Compound; Symmetry; Case; Functional; Remark; Result
monoclinic Ge5 Si1 W3; C2; -; SG4; -; volume 14.6 Å³ per atom
tetragonal Ag1 Ca1 Ga3; I-4m2; -; PET-OMat-S (machine-learned potential); -; bulk modulus 54 GPa
WRuCoCu; Pmmm; -; r²SCAN; without LO-TO splitting; highest zone-center phonon frequency 270 cm⁻¹
orthorhombic Mo1 Pt1 Ta1 Zn1; Pmmm; -; LDA; -; "density of states within about 0.2 eV of the Fermi level 0.741 states/eV per atom; mean Fermi velocity 3.989 10⁵ m/s"
Ba2MgAgAu4Zn4; C2/m; -; GGA-PBEsol; -; bulk modulus 66 GPa
tetragonal Cl1 Lu1 O4 Sb2; P4/mmm; -; MS0; -; hole mass (harmonic mean over directions) 0.792 m_e
A15 Mo3Pt; Pm-3n; -; MS0; -; formation energy -0.14 eV per atom
rhombohedral C1 Ga1 Ta2; R3m; -; r²SCAN; -; volume 14.1 Å³ per atom
orthorhombic Ir1 Ta1; Cmcm; -; r²SCAN; -; formation energy -0.65 eV per atom
tetragonal F2 Ra2 Se1; I4/mmm; -; MS-PBEl; -; volume 27.2 Å³ per atom
FeRhNi4; Amm2; -; MACE-MPA-0 (machine-learned potential); without LO-TO splitting; highest zone-center phonon frequency 257 cm⁻¹
tetragonal Cs4 H1 I1 Te1; I4mm; -; GGA-PBEsol; -; mean electron effective mass 0.37 electron masses
CrRh3; Pm-3m; -; GGA-PBEsol; without LO-TO splitting; highest zone-center phonon frequency 235 cm⁻¹
hcp Cd; P6_3/mmc; -; MS0; -; density of states within about 0.4 eV of the Fermi level 0.214 states/eV per atom
orthorhombic Al1 Au3 Zn2; Cmmm; at 2.5 GPa; r²SCAN; -; density of states within about 0.2 eV of the Fermi level 0.204 states/eV per atom
rhombohedral Ir3 Nb1 Si4; R3; -; LDA; -; density of states within about 0.2 eV of the Fermi level 0.434 states/eV per atom